Computed values

Formula & Space group & System & Theory & Directionally averaged hole effective mass (harmonic mean) [m_0] & measured \\
\hline
Ba2PbWO6 & I4/m & - & PBEsol & 0.411 & - \\
rock-salt TlBr & - & on the lattice of TlI & PBEsol & 0.500 & unstrained TlBr (cubic, Pm-3m): hole mass = 0.7 m_e (polaron) \\